First-principles data

bare α-quartz SiO2(0001), closed by siloxane bridges, band of the antisymmetric Si-O stretch of O bonded to Hf and two Si (the higher in wavenumber of 2 such; one mode per cell) at the reacting site after the step HfCl4 → HfCl3* + Cl*, 1.4 nm² cell; PBEsol (remark: such values missed their lab check in r2SCAN+rVV10; the product may have lower forms); vibrational frequency in the harmonic approximation 1035 1/cm
alpha-Al2O3 (R-3c), interstitial H, charge -1, S6 symmetry, local vibrational mode: the highest of 2, an asymmetric Al-H-Al stretch; RPBE at r2SCAN's lattice (remark: rough, as the stretch pulls hard on its neighbours); vibrational frequency in the harmonic approximation 2151 1/cm
AlN(101̄0) surface with each top-layer Al capped by one NH₂ and each top-layer N by one H, band of the wag of CH2 bonded to C and N (2 modes per cell) at the reacting site after the step N-H* + Hf(NEtMe)4 → N-Hf(NEtMe)3* + HNEtMe, 0.9 nm² cell; PBEsol (remark: the product may have lower forms); mean harmonic wavenumber weighted by IR intensity 1298 1/cm
(110)-oriented silicon with hydrogen surface termination outside the reaction site, gain peak (mostly the antisymmetric stretch of H bonded to two Si) in the infrared difference spectrum (after less before, reacting groups only, field normal to the surface, 20 cm-1 line width) of the step SiH2Cl* → SiH* + HCl(g) (at two bonded surface atoms (Si-SiH2Cl and Si-H)), 1.3 nm² cell; r2SCAN+rVV10 (remark: the product may have lower forms); vibrational frequency in the harmonic approximation 1567 1/cm
(0001) surface of β-Si₃N₄ bearing 6.0 NH₂ and 6.0 NH per square nanometer, band of the antisymmetric C-H stretch of CH3 bonded to N (the lower in wavenumber of 2 such; one mode per cell) at the reacting site after the step N-H* + SiMe2(NMe2)2 → N-SiMe(NMe2)2* + CH4, 1.5 nm² cell; PBEsol (remark: such values missed their lab check in r2SCAN+rVV10; the product may have lower forms); vibrational frequency in the harmonic approximation 2915 1/cm
GaN, hydrogen-vacancy pair (Hᵢ–V_N), charge +2, C3v symmetry, local vibrational mode: the highest of 2, 2-fold degenerate; RPBE at r2SCAN's lattice (remark: the H fills the vacancy; may lie within the host's longitudinal optical band); harmonic mode frequency ω (72-site supercell, Brillouin zone sampled at one point) 772 1/cm
monoclinic HfO₂, hydrogen-niobium pair (Hᵢ–Nb_Hf), charge +1, C1 symmetry, local vibrational mode: the 2nd highest of 2, a bend or wag of H across its bond to O; PBEsol at r2SCAN's lattice; vibrational frequency in the harmonic approximation 924 1/cm
zircon-type HfSiO₄, hydrogen-hydrogen pair (Hᵢ–Hᵢ), charge -2, C2 symmetry, local vibrational mode: the 2nd highest of 4, shared by the defect's H and H; PBEsol at r2SCAN's lattice; vibrational frequency in the harmonic approximation 1985 1/cm
4H-SiC, titanium-carbon pair (Ti_Si–C_Si), 4H polytype, charge 0, C1 symmetry, local vibrational mode: the 5th highest of 5 found about its light atoms, mostly of atoms other than the defect's C, in a phonon gap; r2SCAN (remark: its lab check passed, but had no case like this; the defect has a further local mode, which wasn't calculated); vibrational frequency in the harmonic approximation 672 1/cm; harmonic frequency with ¹³C substituted for ¹²C at the defect C atom 669 1/cm; ω_harm (¹²C → ¹³C at one C 1.70 Å from defect C) 658 1/cm
gaseous RuFCl2, name: dichlorofluororuthenium; ωB97X-D3(BJ); harmonic vibrational frequency of mode 1 of 6 (ascending order) 60 1/cm; harmonic vibrational frequency of mode 2 of 6 (ascending order) 106 1/cm; harmonic vibrational frequency of mode 3 of 6 (ascending order) 150 1/cm; harmonic vibrational frequency of mode 4 of 6 (ascending order) 365 1/cm; harmonic vibrational frequency of mode 5 of 6 (ascending order) 423 1/cm; harmonic vibrational frequency of mode 6 of 6 (ascending order) 666 1/cm
ordered Hf₀.₅Zr₀.₅O₂ (#7), strontium-carbon pair (Sr_Hf–C_O), polar orthorhombic phase, Hf and Zr in alternate (001) planes, charge +4, at a 3-fold site of O, C1 symmetry, local vibrational mode: the 2nd highest of 5; PBEsol at r2SCAN's lattice (remark: its lab check passed, but had no case like this; the structure changed as it relaxed); vibrational frequency in the harmonic approximation 1426 1/cm
(110)-oriented germanium with hydrogen surface termination outside the reaction site, band of the symmetric Si-H stretch of SiH3 bonded to Ge (one mode per cell) at the reacting site after the step SiH4(g) → SiH3* + H* (at two bonded surface atoms (bare Ge and bare Ge)), 1.4 nm² cell; r2SCAN+rVV10 (remark: the product may have lower forms); vibrational frequency in the harmonic approximation 2195 1/cm; anharmonic vibrational frequency in the Morse approximation 2117 1/cm; harmonic band position after H → D exchange 1564 1/cm